## Mg2Al2S3Te2 (space group P-3m1)
r2SCAN+D3(BJ) results
mean electron effective mass: 0.34 m_e

## CaOCl (space group C2/m), two-dimensional crystal, 1 layer
r2SCAN+D3(BJ)-ATM results
remark: doubtful
mean electron effective mass: 0.84 m_e

## KRbAl2As2O (space group P-1)
HSE06 hybrid DFT results
remark: doubtful
mean electron effective mass: 0.23 m_e

## LiBaInCl6 (space group P312)
DFT (PBEsol) results
mean electron effective mass: 0.66 m_e

## CdZn3Se3Te (space group P3m1)
HISS results
mean electron effective mass: 0.13 m_e

## Zn3SSeTe (space group Imm2)
r2SCAN+D3(BJ) results
mean electron effective mass: 0.15 m_e

## Cd4HgSeTe4 (space group Imm2)
r2SCAN meta-GGA results
mean electron effective mass: 0.06 m_e

## InAl4Sb5 (space group I-4m2)
DFT (PBEsol) results
remark: doubtful
mean electron effective mass: 0.13 m_e

## CsClF6 (space group R-3)
DFT (PBEsol) results
remark: doubtful
mean electron effective mass: 3.02 m_e

## Hf2SSe3 (space group P2/m)
DFT-LDA results
mean electron effective mass: 0.43 m_e

## In2TeSe (space group P63mc)
HSE06+D3 results
mean electron effective mass: 0.12 m_e

## Rb2CaZn2Se4 (space group C2/m)
DFT-LDA results
mean electron effective mass: 0.19 m_e

## Ba2HgO3 (space group C2/c)
DFT (PBEsol) results
mean electron effective mass: 0.48 m_e

## NaS (space group I4/mmm)
vdW-DF3-opt1 results
mean electron effective mass: 0.54 m_e

## Ga2SeS (space group Pm), two-dimensional crystal, 1 layer
HSE12s results
remark: doubtful
mean electron effective mass: 0.44 m_e

## Sr2PbZr3F18 (space group Immm)
DFT (PBEsol) results
remark: doubtful: two programs disagree under PBEsol
mean electron effective mass: 3.25 m_e

## K4HClBr2 (space group P2/m)
r2SCAN meta-GGA results
remark: doubtful
mean electron effective mass: 0.82 m_e

## AlGa4N3As2 (space group P1)
r2SCAN meta-GGA results
mean electron effective mass: 0.12 m_e

## Tl2HSBr (space group P21/m)
DFT (PBEsol) results
mean electron effective mass: 0.28 m_e

## BaSr5S3I6 (space group Cm)
HSE06+D3 results
remark: doubtful
mean electron effective mass: 0.79 m_e

## Ca3HfZr2N6 (space group C2/m)
HSEsol results
remark: doubtful
mean electron effective mass: 0.30 m_e

## CdSbAsO5 (space group P-1)
r2SCAN meta-GGA results
mean electron effective mass: 1.10 m_e

## In5AsP3Sb (space group P1)
r2SCAN meta-GGA results
mean electron effective mass: 0.04 m_e

## InGaSSe (space group P3m1)
r2SCAN+D3(BJ) results
mean electron effective mass: 0.17 m_e